DFT results

bare Rh(111), O atom (bonded to C; O-C 1.15 Å; one of 2 alike) of intact adsorbed dicobalt hexacarbonyl tert-butylacetylene, coverage 1.01 per nm² / r2SCAN ΔSCF on r2SCAN+rVV10 geometries (remark: not checked against measurements; partly dissociated, with a bond stretched by over 18%; at best metastable, as a reacted form is lower) / initial-state part of the O 1s shift (relative to O bonded to C in gaseous CCTBA, after adding the adsorbate-free surface's work function): -0.15 eV
(Li, B) co-doped layered hexagonal ZnO with 4.17% Li and 4.17% B on the cation sites, layers held flat, unstressed, disorder represented by a single Zn$_{44}$Li$_{2}$B$_{2}$O$_{48}$ quasirandom cell / HSE06 on r2SCAN+rVV10 geometries (remark: not checked against measurements) / energy relative to the wurtzite phase: 135.3 meV per formula unit
H-terminated Si(110) (apart from the reaction site), band of the bend of SiH bonded to three Si (4 modes per cell) beside the reacting site before the step PH3(g) → PH2* + H* (at two bonded surface atoms (bare Si and bare Si)), 1.3 nm² surface cell / r2SCAN+rVV10 (remark: not checked against measurements) / infrared intensity I$_{⊥}$ (per cell, field perpendicular to the surface plane): 2.4 km/mol
gas-phase ion-pair formation e⁻ + ScCp2H → ScCpH⁺ + Cp⁻ + e⁻ / B2GP-PLYP-D3(BJ)//ωB97X-D3(BJ) (remark: not checked against measurements) / thermodynamic threshold (T = 0 K): 8.65 eV
(0001) surface of AlN with three fluorine atoms for every four outermost aluminum atoms, Si atom (in ClH2Si; bonded to 2 H and Cl, and to F of the surface) of reacted SiH2Cl2 (split into ClH2Si (on Al and F) and Cl (on Al)), surface coverage 1.00 nm⁻² / PBEsol ΔSCF on r2SCAN+rVV10 geometries (remark: not checked against measurements; the slab has an unscreened polarization field; other products may be lower) / Si 2p3/2 XPS chemical shift vs. Si bonded to 2 H and 2 Cl in SiH$_{2}$Cl$_{2}$ vapor: 0.89 eV
interstitial F in amorphous In-Ga-Zn oxide (In:Ga:Zn = 4:1:1), at a site where it rests at charge -1 as a fluoride ion, with F bonded to Zn at 2.02 Å, Zn at 2.14 Å, In at 2.26 Å, Fermi level at the conduction band minimum, against ½F2 / r²SCAN (remark: a learned potential made the glass; not checked against measurements; one site in one model; includes a lasting rearrangement of the glass) / energy required to form the defect in charge state -1: -3.16 eV
gallium vacancy near the interface of SiO$_{2}$ with the (1$\bar{1}$00) surface of GaN, in GaN, 1.5 Å from interface 2, bonded to 4 N atoms / HSE06 (remark: one site in one model; a metastable level; the defect moves or rebonds away from this site; this method missed its lab check) / energy from the +2/+1 defect transition level up to the GaN CBM: 2.56 eV / +2/+1 trap level above the valence band edge of amorphous SiO$_{2}$: 1.93 eV / CTL (+2/+1) depth below the a-SiO$_{2}$ CBM: 5.55 eV
monoclinic zirconia, defect pair of substitutional gallium on the zirconium site and substitutional fluorine on the oxygen site (GaZr–FO), charge -1, spin 1/2, on the O site with 3 Zr at a mean 2.09 Å, about C1 symmetry, nucleus: O with 1 Ga at 1.92 Å and 2 Zr at 2.01 to 2.11 Å, 1.92 Å from the atom with the most spin / HSE06 (remark: this charge is never the stable one) / a$_{iso}$(¹⁷O): -64.1 MHz / axial component of the ¹⁷O hyperfine tensor, (A∥ − A$_{iso}$)/2: -6.89 MHz / nuclear quadrupole coupling constant of ¹⁷O: -1.90 MHz / asymmetry parameter of the electric-field-gradient (EFG) tensor: 0.28 / Voronoi spin population of the atom: 0.049 electrons / s contribution to the site's PAW-sphere spin magnetisation: 0.007 electrons
monoclinic hafnium oxide, defect pair of substitutional tantalum on the hafnium site and substitutional indium on the hafnium site (TaHf–InHf), charge +1, spin 1/2, about C1 symmetry, nucleus: Ta with 7 O at 1.93 to 2.25 Å, part of the defect, 3.71 Å from the atom with the most spin / r2SCAN on HSE06 geometries (remark: transition-metal guests' couplings missed their lab check; the isotropic part lacks core polarization; in a test radical the isotropic part was over 25% off the all-electron value) / tantalum-181 axial hyperfine constant (A∥ − a)/2: 0.37 MHz
vapor-phase oxidative addition (OA) step MoCl$_{4}$ + Cl$_{2}$ → MoCl$_{6}$ / transition-state theory with Eckart tunneling on PBE0-D3(BJ)//ωB97X-D3(BJ) (remark: the same calculation in ωB97M-V missed its lab check on rates; needs a change of spin, so may be far slower; may be far slower at low pressure; a path in another spin may be far faster) / log₁₀ k$_{∞}$ at 100 °C (triplet PES, k$_{∞}$ in cm³ molec⁻¹ s⁻¹): -22.9 / log₁₀ k$_{∞}$ at 200 °C (triplet PES, k$_{∞}$ in cm³ molec⁻¹ s⁻¹): -20.9 / log₁₀ k$_{∞}$ at 300 °C (triplet PES, k$_{∞}$ in cm³ molec⁻¹ s⁻¹): -19.5 / log₁₀ k$_{∞}$ at 400 °C (triplet PES, k$_{∞}$ in cm³ molec⁻¹ s⁻¹): -18.5
the aqueous cleavage of the Si-O bond of Si(CH3)F2-OSiH3 (a cluster model of a low-k organosilicate) by acid hydrolysis with H3O⁺, 3 further explicit waters, etchant at 1 mol/L, associative path / r2SCAN-D4/SMD//B3LYP-D4 (remark: this method missed its lab check; in ωB97M-V/SMD it lies below a neighboring minimum, so is no barrier from that side; probably too high, as the hydronium must stay beside the bond) / relative Gibbs energy of TS1 (Si-O formation, 25 °C, separated reactants taken as zero): 82.8 kJ mol⁻¹ / relative Gibbs energy of TS3 (Si-O scission and H transfer, 25 °C, separated reactants = 0): 79.3 kJ mol⁻¹
In-Ga-O in the amorphous phase (In:Ga at. ratio 1:2), O atom (bonded to 3 In and 1 Ga at 1.93 to 2.33 Å), undefected host, quenched structure no. 8 / r²SCAN (remark: such values missed their lab check; a learned potential made the glass) / ¹⁷O NMR quadrupolar coupling parameter C_Q: 2.39 MHz / EFG tensor asymmetry: 0.49
F_i near the a-HfO$_{2}$/a-InGaZn$_{4}$O$_{7}$ interface, 0.4 Å inside a-InGaZn$_{4}$O$_{7}$ from interface 2, Hf coordination number 2 (q = +1) and 1 (q = -1) / r²SCAN (remark: one site in one model; shallow levels aren't counted; includes a wider rearrangement of the stack; the defect moves or rebonds away from this site; its depth differs with its charge) / thermodynamically stable charge state with E$_{F}$ at the valence band maximum of amorphous InGaZn$_{4}$O$_{7}$: 1 e / q(E$_{F}$ = E$_{CBM}$), a-InGaZn$_{4}$O$_{7}$: -1 e
interstitial H in amorphous In-Ga-Zn oxide (In:Ga:Zn = 1:1:2), 162-atom sample no. 4, Fermi level at the conduction band minimum, against ½H2 / HSE06 (remark: a learned potential made the glass; the activation energy is too high, to judge by measurements) / sum of the lowest formation energy and the long-range migration barrier, charge +1: 0.15 eV
inward diffusion of C at the N-terminated ε-TaN(10-11) surface, 1.2 C atoms/nm², from its most stable site up to 2.15 Å deep to that 2.15 to 4.3 Å deep / BEEF-vdW on rescaled rev-vdW-DF2 geometries (remark: not checked against measurements; a host atom moved far off its site; metastable, as a structure with a displaced host atom lies lower; the saddle leads to a state with a displaced host atom; not the effective barrier, as the route passes a lower minimum that would trap the atom) / energy of the saddle point relative to the starting site, without zero-point energy: 2.86 eV
an As dangling bond (backed by one As, one Ga and one In) with added OH near the interface of Al2O3 on As-terminated In0.5Ga0.5As(001), 1.3 Å into the In0.5Ga0.5As from interface 2, the lower As-terminated (001) face of In0.5Ga0.5As against Al2O3 / HSE06 (remark: one site in one model; the passivant doesn't stay bonded at the defect; the defect moves or rebonds away from this site; its depth differs with its charge) / net spin moment, q = -1: 1 μ_B / largest Hirshfeld-projected spin on any one atom, an As atom, charge state -1: 0.45 μ_B